{"formula": "Zn2TiSnO6", "sg": "R3", "case": "with the lattice vectors of Zn2HfSnO6", "xc": "HSE", "remark": "without LO-TO splitting", "highest phonon wavenumber at q = 0 (without LO–TO splitting) [1/cm]": 659}
{"formula": "Sr3WO6", "sg": "C2/m", "xc": "vdW-DF", "electron band mass [m_e]": 1.03}
{"formula": "MgPbF6", "sg": "R-3", "xc": "r²SCAN", "volume per atom [A^3/atom]": 11.6}
{"formula": "Mg3ZnTe4", "sg": "I-42m", "xc": "PET-MAD-S 1.6+D3(BJ) (machine-learned potential)", "E_f [eV/atom]": -0.93}
{"formula": "CdLuNO", "sg": "Pmma", "case": "with the lattice vectors of MgLuNO", "xc": "GGA-PBEsol", "lowest q = 0 optical phonon frequency ν_opt (minus sign if imaginary) [1/cm]": 25.45}
{"formula": "InAl3PSb3", "sg": "R3m", "xc": "OFR2", "electron band mass [m_e]": 0.18}
{"formula": "HfSn2Te6", "sg": "P-3m1", "case": "(0001) biaxial strain, ε_∥ = +2%, ε_⊥ = 0", "xc": "r²SCAN+D3(BJ)", "lowest q = 0 optical phonon frequency ν_opt (minus sign if imaginary) [1/cm]": 12.86}
{"formula": "MgGa2Se3Te", "sg": "P1", "xc": "TASK", "reciprocal of the direction-averaged inverse hole effective mass [m_e]": 0.544}
{"formula": "In3GaN4", "sg": "I-42m", "case": "biaxially strained by +1% in the (001) plane", "xc": "B3LYP", "calculated energy gap [eV]": 1.25}
{"formula": "NaMgAsO4", "sg": "I-4", "xc": "HSE", "calculated energy gap [eV]": 5.84}
{"formula": "AlB2P2As", "sg": "I-4m2", "case": "biaxially strained by +3% in the (100) plane", "xc": "r²SCAN", "strain energy per atom [meV per atom]": 25.19, "average in-plane stress (tensile positive) [GPa]": 8.555}
{"formula": "Lu2Sn2O7", "sg": "C2/m", "xc": "r²SCAN", "electron band mass [m_e]": 0.40}
{"formula": "Ti2VNi", "sg": "P4/mmm", "xc": "r²SCAN", "E_f [eV/atom]": -0.19}
{"formula": "Rb4SSe", "sg": "R-3m", "xc": "HLE17", "calculated minimum direct band gap [eV]": 3.122}
{"formula": "In3Al2As3P2", "sg": "Cm", "xc": "TASK", "calculated energy gap [eV]": 2.06}
{"formula": "NaLiBe2P2", "sg": "P-3m1", "xc": "MACE-MPA-0 (machine-learned potential)", "remark": "without LO-TO splitting", "highest phonon wavenumber at q = 0 (without LO–TO splitting) [1/cm]": 614}